Calculated properties

formula	space group	system	theory	remark	result
beryllium mercury sulfide (BeHgS2)	I-42d, no. 122	-	GGA-PBEsol	-	volume 18.8 Å³ per atom
Y-Rh-Cu compound YRh3Cu2	P6/mmm, no. 191	-	GGA-PBEsol	-	density of states within about 0.4 eV of the Fermi level 0.914 states/eV per atom
Y-Pt-Ag compound Y2PtAg	P4/mmm, no. 123	(1 1 0) surface plane, film thickness 7.4 Å	r2SCAN+SOC	-	work function 3.20 eV
(1 0 0) Sc4Ge2O surface	I4/mmm, no. 139	film thickness 8.3 Å	LDA	doubtful: it includes the strain energy of another functional's geometry	surface energy 1.48 J/m²
NbNiSi	Pnma	(001) surface, 10.5 Å film	PET-OMat-S (machine-learned potential)	-	surface energy 2.54 J/m²
Mn-Fe-Ni compound MnFe3Ni2	P4mm, no. 99	-	HSE	doubtful: it includes the strain energy of another functional's geometry	energy of formation -0.05 eV per atom
HfZr2S2TeSe3	Cm, no. 8	-	rVV10	-	energy of formation -1.35 eV per atom
Ca5Ge3H	Fmmm	Si substituting for Ge (9-fold site), 1 in 12	GGA-PBEsol	-	substitution energy 0.36 eV